DFT results

Ba2AgGe3 (Fmmm, no. 69) by r2SCAN → ħω_p 1.05 eV, square root of the mean-square Fermi velocity 2.65 ×10⁵ m/s, figure of merit ρ_0λ 133 ×10⁻¹⁶ Ω m², minimum plasma energy ħω_p 0.79 eV, maximum Drude plasma frequency 1.41 eV, product of bulk resistivity and mean free path (ρ_0λ) along the optimal axis 82.2 ×10⁻¹⁶ Ω m²
KBaHg4 (Imm2, no. 44) by r2SCAN → ħω_p 3.16 eV, square root of the mean-square Fermi velocity 4.32 ×10⁵ m/s, figure of merit ρ_0λ 23.7 ×10⁻¹⁶ Ω m², minimum plasma energy ħω_p 2.99 eV, maximum Drude plasma frequency 3.29 eV, product of bulk resistivity and mean free path (ρ_0λ) along the optimal axis 23.3 ×10⁻¹⁶ Ω m²
Ir2Te3 (R-3c, no. 167) by r2SCAN → ħω_p 0.54 eV, square root of the mean-square Fermi velocity 2.43 ×10⁵ m/s, figure of merit ρ_0λ 462 ×10⁻¹⁶ Ω m², minimum plasma energy ħω_p 0.53 eV, maximum Drude plasma frequency 0.55 eV, product of bulk resistivity and mean free path (ρ_0λ) along the optimal axis 449 ×10⁻¹⁶ Ω m²
Hf2Pd9Te (P4/mmm) by r2SCAN → ħω_p 3.17 eV, square root of the mean-square Fermi velocity 3.47 ×10⁵ m/s, figure of merit ρ_0λ 21.0 ×10⁻¹⁶ Ω m², minimum plasma energy ħω_p 1.95 eV, maximum Drude plasma frequency 3.63 eV, product of bulk resistivity and mean free path (ρ_0λ) along the optimal axis 16.2 ×10⁻¹⁶ Ω m²
PbY2O2 (I4/mmm, no. 139) by r2SCAN → ħω_p 4.94 eV, square root of the mean-square Fermi velocity 9.28 ×10⁵ m/s, figure of merit ρ_0λ 21.8 ×10⁻¹⁶ Ω m², minimum plasma energy ħω_p 0.55 eV, maximum Drude plasma frequency 6.04 eV, product of bulk resistivity and mean free path (ρ_0λ) along the optimal axis 14.7 ×10⁻¹⁶ Ω m²
SrTiRhP2 (I-4m2, no. 119) by r2SCAN → ħω_p 2.92 eV, square root of the mean-square Fermi velocity 3.96 ×10⁵ m/s, figure of merit ρ_0λ 23.3 ×10⁻¹⁶ Ω m², minimum plasma energy ħω_p 1.54 eV, maximum Drude plasma frequency 3.40 eV, product of bulk resistivity and mean free path (ρ_0λ) along the optimal axis 17.3 ×10⁻¹⁶ Ω m²
Y6C2PTe3 (C2/m, no. 12) by r2SCAN → ħω_p 2.48 eV, square root of the mean-square Fermi velocity 4.71 ×10⁵ m/s, figure of merit ρ_0λ 40.1 ×10⁻¹⁶ Ω m², minimum plasma energy ħω_p 1.80 eV, maximum Drude plasma frequency 2.76 eV, product of bulk resistivity and mean free path (ρ_0λ) along the optimal axis 33.0 ×10⁻¹⁶ Ω m²
Y3Rh2In4 (P-6) by r2SCAN → ħω_p 3.25 eV, square root of the mean-square Fermi velocity 4.03 ×10⁵ m/s, figure of merit ρ_0λ 20.3 ×10⁻¹⁶ Ω m², minimum plasma energy ħω_p 2.47 eV, maximum Drude plasma frequency 4.42 eV, product of bulk resistivity and mean free path (ρ_0λ) along the optimal axis 10.3 ×10⁻¹⁶ Ω m²